[a mean-field microkinetic model on r2SCAN+rVV10//rev-vdW-DF2 (worse than guessing on published processes)] Ru growth on Ru(10-11) by thermal ALD with EBBDRu followed by H2O, doses: 10 Pa for 2 s then 100 Pa for 10 s, with 5 s purges, PhEt: ethylbenzene (remark: this model missed its lab check; the precursor already loosens a ligand as it lands; the model has no sink for the precursor's carbon, so any that stays limits growth; no growth of Ru, with solid RuO2 favoured; that may be false, as this functional puts deposition too far uphill): net Ru growth per cycle (300 °C) = 0.00 atoms/nm²